Simulation summary

CoPd9Cu2 [P4/mmm, tetragonal], neutral H_i, simulation box of 48 atoms; DFT-PBEsol (remark: not the ground state); DOS within ~0.4 eV of E_F 1.147 states/eV per atom; degree of spin polarisation around E_F -27.05 %; maximum site-projected spin moment 2.080 Bohr magnetons